| compound | space group | functional | remark | result |
|---|---|---|---|---|
| Mg3HfTi2Ir3Ga3 | Imm2 | revTPSS | doubtful | hole mass (harmonic mean over directions) 0.647 m_e |
| CsHg2GaSe4 | I222 | DFT-LDA | doubtful | hole mass (harmonic mean over directions) 1.197 m_e |
| MnAlSn | I4mm | GGA-PBEsol | doubtful: the gap is so narrow that the bands may be inverted | hole mass (harmonic mean over directions) 1.688 m_e |
| K<sub>2</sub>O | P4<sub>2</sub>/mnm | r²SCAN | doubtful | hole mass (harmonic mean over directions) 4.042 m_e |
| Sr<sub>2</sub>SeI<sub>2</sub> | P-3m1 | DFT-LDA | - | hole mass (harmonic mean over directions) 0.551 m_e; shear modulus (Hill average) 10.57 GPa; Young's modulus (Hill average) 27.20 GPa; elastic constant C11 43.19 GPa; elastic constant C12 14.11 GPa |
| LiAgAl<sub>2</sub>Se<sub>4</sub> | I-4 | HSEsol | doubtful | hole mass (harmonic mean over directions) 1.341 m_e |
| ScKTe2 | R3m | mBEEF | - | hole mass (harmonic mean over directions) 0.404 m_e |
| Cd<sub>2</sub>HgSTe<sub>2</sub> | Imm2 | TASK | - | hole mass (harmonic mean over directions) 0.233 m_e |
| LuGeNO<sub>2</sub> | Imma | r²SCAN | - | hole mass (harmonic mean over directions) 0.727 m_e |
| Fr2AsOCl3F2 | Cm | r²SCAN | doubtful | hole mass (harmonic mean over directions) 5.763 m_e |
| Be<sub>2</sub>AsN<sub>3</sub> | Cmc2<sub>1</sub> | DFT-LDA | - | hole mass (harmonic mean over directions) 0.823 m_e |
| SnPbSi<sub>2</sub>O<sub>8</sub> | P2/m | r²SCAN | - | hole mass (harmonic mean over directions) 1.489 m_e |
| ZnCdSi2As4 | I-4 | HLE16 | - | hole mass (harmonic mean over directions) 0.206 m_e |
| Cs<sub>2</sub>SeI<sub>4</sub> | I4/mmm | GGA-PBEsol | doubtful | hole mass (harmonic mean over directions) 4.092 m_e |
| Al<sub>4</sub>AsSb<sub>3</sub> | P3m1 | WC | doubtful: the gap is so narrow that the bands may be inverted | hole mass (harmonic mean over directions) 0.199 m_e |
| CaMnF6 | R-3m | r²SCAN | - | hole mass (harmonic mean over directions) 4.095 m_e; largest spin moment on one atom 2.562 μB |
| Fr<sub>2</sub>Na<sub>3</sub>Cl<sub>5</sub> | C2/m | GGA-PBEsol | doubtful | hole mass (harmonic mean over directions) 3.516 m_e |
| CsRbLi<sub>2</sub>I<sub>4</sub> | Imm2 | AK13 | doubtful | hole mass (harmonic mean over directions) 1.411 m_e |
| Ba<sub>2</sub>SiS<sub>4</sub> | P2<sub>1</sub>/m | r2SCAN+SOC | doubtful | hole mass (harmonic mean over directions) 0.794 m_e |
| GaAl3Sb2As2 | Pmm2 | GGA-PBEsol | - | hole mass (harmonic mean over directions) 0.157 m_e; shear modulus (Hill average) 34.03 GPa; Young's modulus (Hill average) 86.11 GPa; highest zone-centre vibration of the computed cell 347.2 cm⁻¹; energy of mixing from GaAl3As4 and GaAl3Sb4 in the Pmm2 structure 32.62 meV/atom; Poisson's ratio (Hill average) 0.265 |
| Pb2ZnS3 | Cmcm | r²SCAN | - | hole mass (harmonic mean over directions) 0.539 m_e |
| Ca<sub>2</sub>Nb<sub>2</sub>O<sub>7</sub> | Cmc2<sub>1</sub> | r2SCAN+rVV10 | - | hole mass (harmonic mean over directions) 1.919 m_e |
| Sr<sub>4</sub>Sn<sub>2</sub>TeSe<sub>5</sub> | C2/m | GGA-PBEsol | - | hole mass (harmonic mean over directions) 0.385 m_e |
| Cs4BiAsSb4 | Fmm2 | r2SCAN-L | - | hole mass (harmonic mean over directions) 0.518 m_e |
| AgCdVSO<sub>3</sub> | P1 | r²SCAN | doubtful | hole mass (harmonic mean over directions) 2.074 m_e |
| Zn<sub>6</sub>Te<sub>5</sub>S | Cm | TASK | - | hole mass (harmonic mean over directions) 0.353 m_e |
| LiCa2PSe | P4/mmm | GGA-PBEsol | - | hole mass (harmonic mean over directions) 0.307 m_e; shear modulus (Hill average) 22.28 GPa; Young's modulus (Hill average) 56.37 GPa; elastic constant C11 113.2 GPa; elastic constant C12 18.28 GPa |
| ScBiSb<sub>2</sub>Te<sub>6</sub> | R3m | rVV10 | - | hole mass (harmonic mean over directions) 0.195 m_e |
| GaTaO4 | Cmmm | revTPSS | - | hole mass (harmonic mean over directions) 1.727 m_e |
| Ga2InAsS3 | Cm | r²SCAN | - | hole mass (harmonic mean over directions) 0.752 m_e |
| Rb2Cd2F4BrCl | I4mm | GGA-PBEsol | doubtful | hole mass (harmonic mean over directions) 2.987 m_e |
| FrBiBr<sub>6</sub> | R-3 | HSE | doubtful | hole mass (harmonic mean over directions) 2.918 m_e |